formula	space group	functional	elastic stiffness constant C44 [GPa]	Poisson's ratio (Hill)	longitudinal sound velocity v_l (polycrystalline) [km/s]	transverse elastic wave velocity in the polycrystal [km/s]	Debye temperature derived from elastic moduli [K]
Br₆CsMnY	No. 149	MACE-MPA-0 (machine-learned potential)	5.38	0.328	2.652	1.342	128.7